First-principles data

1. orthorhombic Ag-Sn compound AgSn (Cmcm, No. 63): MS-PBEl volume per atom 21.8 Å^3/atom